First-principles data

- gas-phase ion-pair formation e⁻ + HMe-amd → CH3NHCNCH3⁺ + CH3⁻ + e⁻, parent molecule: N,N'-dimethylacetamidine: ωB97M-V//ωB97X-D3(BJ) (remark: not checked against measurements) thermochemical threshold energy at 0 K 9.42 eV
- CH3CH* → CH3* + CH* on N/Ti-terminated TiN(100): harmonic transition-state theory on r2SCAN+rVV10//rev-vdW-DF2 (remark: the same calculation in rev-vdW-DF2 missed its lab check on barriers) log10 of the forward rate constant in s⁻¹ (200 °C) -0.7, log10 of the forward rate constant in s⁻¹ (300 °C) 1.8, log10 of the forward rate constant in s⁻¹ (400 °C) 3.5, log10 of the backward rate constant in s⁻¹ (300 °C, per site at unit coverages) 3.6